5-layer stack of BN in Ab Ca Ab Bc Ca stacking, sites lettered from the bottom, anions in capitals; optB86b-vdW (remark: not checked against measurements); valence band maximum relative to the vacuum above -5.624 eV; conduction band minimum relative to the vacuum above -1.547 eV
two-layer PtSe₂ with antiparallel alignment and atomic planes ordered AbC AcB from bottom to top, at +4% biaxial strain, sites lettered from the bottom, anions in capitals; r2SCAN+rVV10 (remark: not checked against measurements); valence band maximum relative to the vacuum above (at 0.21 of the way from Γ to K) -5.348 eV; share of the valence band maximum on layer 1 from the bottom 52 %; share of the valence band maximum on layer 2 from the bottom 48 %; conduction band minimum relative to the vacuum above (at 0.50 of the way from Γ to M) -4.755 eV; share of the conduction band minimum on layer 1 from the bottom 46 %; share of the conduction band minimum on layer 2 from the bottom 54 %